DFT results

formula & space group & system & method & remark & result \\
\hline
Re(0001) with 8.6 O per nm² on its terrace & - & etch step *ReO2 + *O → ReO3(g) (the Re is an adatom, and takes O from the terrace), 1.05 nm² cell & r2SCAN+rVV10 & not checked against measurements; a higher saddle may lie on the way; the open-shell product is less sure & E$_{a}$,overall (largest rise from any state to a later one, incl. desorption) 5.17 eV \\
gaseous MnI & - & name: manganese monoiodide & B2GP-PLYP-D3(BJ)//ωB97X-D3(BJ) & not checked against measurements & vertical ionisation energy (VIE) 7.59 eV; IE_ad 7.55 eV; electron affinity (adiabatic) 1.55 eV \\
TaH2(NH2)Cp2 adsorbed on N-terminated ε-TaN(10-11) & - & - & r2SCAN+rVV10//rev-vdW-DF2 & the same calculation in rev-vdW-DF2 missed its lab check & reaction energy to form it from solid tantalum and gaseous CH$_{4}$, NH$_{3}$ and H$_{2}$ 7.22 eV \\
gaseous MoCl3(NH2) & - & name: amidotrichloromolybdenum & r2SCAN-D4//ωB97X-D3(BJ) & the singlet is spin-contaminated, so the true gap is probably about twice this & E(singlet) − E(triplet) 0.33 eV \\
hydrogen-terminated silicon (100)-(2×1) with one hydrogen atom at each end of every dimer & - & band of the wag of CH2 bonded to C and N (mixed with the umbrella of CH3 bonded to C; one mode per cell) at the reacting site after the step Si-H* + Hf(NEtMe)4 → Si-NEtMe* + HfH(NEtMe)3, 1.2 nm² supercell & DFT-PBEsol & not checked against measurements; the product may have lower forms; rough, from few k-points & infrared intensity per cell, sum of the two in-plane polarizations 1.7 km/mol \\
free-standing (100) slab of nonpolar orthorhombic (Pbcn) ZrO$_{2}$ with 6 cation layers & - & indices based on a 5.0 × 5.6 × 5.2 Å unit cell, -1.5% in-plane biaxial strain, no adsorbates & HSE06 on r2SCAN+rVV10 geometries & not checked against measurements; the Pbcn crystal isn't quite a minimum; the film left that phase as it relaxed, and what it became depends on the search & surface excess energy per unit area, averaged over both sides and referenced to the equally strained crystal 1.266 J m-2; formation energy from unstrained monoclinic (P21/c) bulk 506.7 meV per cation; absolute value of the vacuum-level discontinuity across the film 0.01 eV \\
pristine freestanding hexagonal SiO$_{2}$ bilayer with one NO molecule on it & - & in its well within the opening & r2SCAN+rVV10 & - & distance between the center of mass and the sheet midplane 0.10 Å; acute angle between the line from the molecule's N to its O and the sheet's normal 0 degrees; net molecular charge (Bader) -0.04 e; shortest distance from the molecule's O to the sheet's O 3.02 Å; minimum N(molecule)–Si(membrane) separation 3.23 Å; N-O bond length in the molecule 1.160 Å \\
gaseous Ga(tBu) & - & name: (tert-butyl)gallium & ωB97X-D3(BJ) & - & Hirshfeld atomic charge of Ga 0.20 e; Hirshfeld (stockholder) charge of the tertiary butyl group -0.20 e \\
monoclinic hafnia & P2$_{1}$/c, no. 14 & substitutional Ni on the Hf site (Ni$_{Hf}$), charge -2, spin 1, about C1 symmetry, nucleus: O with 1 Ni at 1.97 Å and 2 Hf at 1.97 to 2.06 Å, 1.97 Å from the atom with the most spin & r2SCAN on HSE06 geometries & in a test radical the isotropic part was over 25% off the all-electron value & isotropic ¹⁷O HFCC -26.2 MHz; anisotropic ¹⁷O hyperfine coupling constant b (A∥ = a + 2b) -5.75 MHz \\
layered hexagonal Al$_{0.67}$Sc$_{0.33}$N alloyed with Ga (50% of the cation sublattice), flat layers imposed & - & fully relaxed Ga$_{24}$Sc$_{16}$Al$_{8}$N$_{48}$ supercell, one special quasi-random structure & DFT (LDA) & not checked against measurements & ΔE vs. wurtzite (B4) 155.6 meV per formula unit \\
amorphous phase of In-Ga-Zn-O with 2:3:1 cation stoichiometry & - & O atom (neighbours Ga at 1.90 Å (which has 5 O), Ga at 1.99 Å (5 O), In at 2.22 Å (6 O), In at 2.37 Å (6 O)), defect-free quenched configuration #2 & r2SCAN ΔSCF & not checked against measurements; a learned potential made the glass & O 1s binding energy relative to the average for oxygen in the defect-free film 0.54 eV \\
dissociation of adsorbed N$_{2}$H$_{4}$ into 2 adsorbed NH$_{2}$ on Ru(0001) at a Cp precoverage of 1.3 nm⁻² & - & 1.59 nm² surface supercell & r2SCAN+rVV10//rev-vdW-DF2 & the same calculation in rev-vdW-DF2 missed its lab check on clean surfaces' barriers; the clean surface's cell may differ in width & ΔE$_{a}$,app (covered − clean), with gas-phase reference states 0.29 eV \\
pair of neutral Sc and Rh atoms in vacuum & - & lowest potential curve found, separated-atom asymptote set to zero & scalar-relativistic Hartree-Fock & not checked against measurements & interatomic potential energy U(r) at r = 1.2 Å 40.94 eV; interatomic potential energy U(r) at r = 1.3 Å 24.58 eV; interatomic potential energy U(r) at r = 1.4 Å 14.44 eV; interatomic potential energy U(r) at r = 1.5 Å 8.368 eV; interatomic potential energy U(r) at r = 1.6 Å 4.895 eV; interatomic potential energy U(r) at r = 1.8 Å 2.012 eV \\
bare W(110) & - & WCl5 adsorbed on a full inhibitor layer of aniline (bound by aniline → C6H6N* + ½ H2; 2.0 per nm²), 1.48 nm² cell, gas at 10 Pa & transition-state theory on r2SCAN+rVV10 & not checked against measurements; the inhibitors move aside, over an unknown barrier; with estimated vibrations & log10 of the equilibrium site occupancy (fraction of sites) by the intact molecule at 400 °C, neglecting reactions 0.0 \\
5-layer stack of MoS2 in AbA BaB CbC BaB AbA stacking & - & site order: bottom to top, uppercase = anion & rev-vdW-DF2 with spin-orbit coupling & not checked against measurements & ΔV (electrostatic potential averaged over atomic sites, layer 2 − layer 1, counted from the bottom) 10.3 mV; ΔV (electrostatic potential averaged over atomic sites, layer 3 − layer 2, counted from the bottom) 62.3 mV; ΔV (electrostatic potential averaged over atomic sites, layer 4 − layer 3, counted from the bottom) -62.3 mV; ΔV (electrostatic potential averaged over atomic sites, layer 5 − layer 4, counted from the bottom) -10.3 mV \\
the aqueous equilibrium [Co(NO3)(H2O)5]⁺ + NO3⁻ ⇌ [Co(NO3)2(H2O)3] + 2 H2O & - & ligand, in any protonation state: nitrate & r2SCAN-D4/SMD//B3LYP-D4 with 12 explicit outer waters & the same calculation in ωB97M-V/SMD missed its lab check; the method's mean absolute error on like measurements is 1.9 log units & log K for binding at 25 °C 2.3 \\
the reaction Mo((CH3)3CN)2(N(CH3)2)2* + O* → Mo(CH3C(CH2)(CH3)N)((CH3)3CN)(N(CH3)2)2* + OH* on Mo(110) & - & - & harmonic transition-state theory on RPBE//rev-vdW-DF2 & - & log₁₀(k$_{1}$/s⁻¹), forward step, per site with θ = 1 for each adsorbed reactant, T = 200 °C -1.3; log₁₀(k$_{1}$/s⁻¹), forward step, per site with θ = 1 for each adsorbed reactant, T = 300 °C 1.1; log₁₀(k$_{1}$/s⁻¹), forward step, per site with θ = 1 for each adsorbed reactant, T = 400 °C 2.9; log10 of the reverse rate constant in s⁻¹ at 300 °C, per site at unit coverages 10.1 \\
a-InGaZnO$_{4}$ at a low density of 5.53 g/cm³ & - & In atom (bonded to 5 O; to 6 O without the defect; 2.43 Å from the defect) at an O vacancy (charge +2; the missing O was bonded to 3 In and 1 Ga; nearest metals Ga at 2.1 Å, In at 2.4 Å, In at 2.4 Å, In at 2.6 Å and In at 3.1 Å) & DFT-r2SCAN & such values missed their lab check, which had only other elements; a learned potential made the glass & ¹¹⁵In C_Q 223 MHz; asymmetry parameter of the nuclear quadrupole interaction 0.85 \\
tetragonal Hf$_{2}$Pt$_{3}$ & I4/mmm, no. 139 & relaxed using the r2SCAN functional & DFT-r2SCAN & the lattice has imaginary phonons at 295 K in one or more functionals & ballistic conductance per unit area across the (001) plane 0.435 ×10¹⁵ S/m²; ballistic conductance per unit area across the (100) plane 0.583 ×10¹⁵ S/m²; ballistic conductance per unit area across the (110) plane 0.619 ×10¹⁵ S/m²; ballistic conductance per unit area across the (101) plane 0.581 ×10¹⁵ S/m²; ballistic conductance per unit area across the (111) plane 0.617 ×10¹⁵ S/m² \\
gas-phase dissociative electron attachment e⁻ + TaMeCl → TaMe⁻ + Cl & - & - & PBE0-D3(BJ)//ωB97X-D3(BJ) & not checked against measurements; a ground state's spin is unsure & thermodynamic threshold energy at 0 K 4.32 eV \\
gas-phase reaction CuCp(OH2) → CuCp + H2O & - & - & ωB97M(2)//PBE0-D3(BJ) & this method missed its lab check & bond dissociation enthalpy, ΔH_298 90.9 kJ/mol \\
an isolated pair of neutral N and Ni atoms & - & lowest electronic state found, relative to the separate atoms & scalar-relativistic MP2 & not checked against measurements & interatomic potential energy U(r) at r = 0.4 Å 788.9 eV; interatomic potential energy U(r) at r = 0.45 Å 557.6 eV; interatomic potential energy U(r) at r = 0.5 Å 390.5 eV; interatomic potential energy U(r) at r = 0.6 Å 197.6 eV; interatomic potential energy U(r) at r = 0.7 Å 105.2 eV; interatomic potential energy U(r) at r = 0.8 Å 58.22 eV \\
SiBr adsorbed on Si-terminated tetragonal MoSi2(112) & - & - & RPBE//rev-vdW-DF2 & the same calculation in rev-vdW-DF2 missed its lab check; the surface itself rearranges & reaction energy to form it from the gases SiH$_{4}$, HBr and H$_{2}$ -0.68 eV \\
cubic RhAl (rhodium aluminide) & Pm$\bar{3}$m, no. 221 & substrate-free layer, 0.77 nm thick, parallel to the (111) plane, 9 atomic planes, top and bottom surfaces terminated by aluminum & PBEsol + non-self-consistent spin-orbit coupling on rescaled r2SCAN geometries & - & DOS at E$_{F}$ 0.288 states/(eV atom) \\
Si$_{3}$N$_{4}$/Al$_{0.25}$Ga$_{0.75}$N system (polar Al$_{0.25}$Ga$_{0.75}$N orientations) & - & N atom (bonded to 3 Si at 1.71 to 1.83 Å; 6.3 Å from the defect's centre; 5.7 Å into the amorphous Si3N4 from the interface at the metal face (0001) of Al0.25Ga0.75N) at interstitial H (charge +1; 1.5 Å into the amorphous Si3N4 from the interface at the metal face (0001) of Al0.25Ga0.75N) in a stack & PBEsol ΔSCF on HSE06 geometries & atoms' shifts narrowly missed their lab check; one small model of the interface; includes this model's interface dipole & N 1s XPS peak shift towards higher binding energy from the mean peak position inside defect-free Al$_{0.25}$Ga$_{0.75}$N 0.39 eV; N 1s initial-state shift with respect to the average binding energy in the interior of the Al$_{0.25}$Ga$_{0.75}$N without the defect -0.15 eV; N 1s core-level shift due to final-state screening, measured from the interior average of the Al$_{0.25}$Ga$_{0.75}$N with the defect absent 0.54 eV \\
gas-phase dissociation InMe(OH)2 → In(OH)2 + CH3 & - & - & B2GP-PLYP-D3(BJ)//ωB97X-D3(BJ) & not checked against measurements & bond cleavage energy at 0 K 2.60 eV \\
substitutional chlorine impurity (Cl_O) in amorphous In-Ga-Zn-O of composition In:Ga:Zn = 10:1:1 & - & O site with initial bond lengths O–In = 2.08, 2.11, 2.52 Å and O–Zn = 2.09 Å & DD-PBE0 & a learned potential made the glass; not checked against measurements; one site in one model; may include the glass's own relaxation; includes a lasting rearrangement of the glass & (-/+) defect level below the bottom of the conduction band -1.22 eV \\
extra La atom in H-free amorphous silicon oxycarbide with 9% C & - & ground-state site in each structural model, averaged over models & PBEsol on r2SCAN geometries & not checked against measurements; the glass is a bond-switching model; a charge between them is left out, as it didn't stay on the guest & (+/3+) defect level above the top of the valence band 1.57 eV \\
near-interface H interstitial in nitrided SiO$_{2}$/4H-SiC on the polar faces & - & SiO$_{2}$/Si-face 4H-SiC(0001) after nitridation, within the amorphous SiO$_{2}$ layer 3.5 Å from interface 1, q = +1: bound to 1 C, q = -1: bound to 1 Si & TASK & one site in one model; shallow levels aren't counted; its depth differs with its charge & trap charge state in equilibrium with E$_{F}$ at E$_{v}$ of 4H-SiC 1 e; equilibrium charge state at E$_{F}$ = E$_{C}$ in 4H-SiC -1 e \\
Ti-terminated rock-salt TiN(111) / bcc W(110) junction & - & from bottom to top, 9:10 cell coincidence, strain no more than 0.9%, close-packed rows aligned & DFT-r2SCAN & an idealized interface & interlayer spacing (between the lower TiN and the upper W) 2.34 Å; minimum N–W separation between the underlying TiN and the overlying W 3.57 Å; minimum Ti–W separation between the underlying TiN and the overlying W 2.71 Å \\
AlN(0001) with 3/4 ML NH$_{2}$ and 1/4 ML NH$_{3}$ on the top-layer Al atoms & - & reaction Mo(PhEt)2 → Mo(PhEt)* + PhEt (Mo(PhEt)2 = bis(ethylbenzene)molybdenum), 1.00 nm² surface unit cell & r2SCAN+rVV10 & not checked against measurements; a structure isn't fully relaxed; the polar slab has an unscreened field & reaction energy including product desorption, relative to the separated reactants 1.02 eV \\
amorphous Al$_{2}$O$_{3}$ surface with an OH density of 7.2 nm⁻² & - & reaction O-H* + HfCp2Me2 → O-Hf(C5H5)2Me* + CH4 (HfCp2Me2 = bis(cyclopentadienyl)dimethylhafnium), lateral cell area 1.11 nm², under 10 Pa of gas & transition-state theory on ωB97M-V//r2SCAN+rVV10 & r2SCAN+rVV10 missed its lab check on sticking probabilities; one patch of a glass that a learned potential made; the slab has a lower form & log10 k$_{r}$ (reverse reaction, k$_{r}$ in s⁻¹) at 250 °C -8.9; log10 of the reaction probability per surface collision at 250 °C -0.7 \\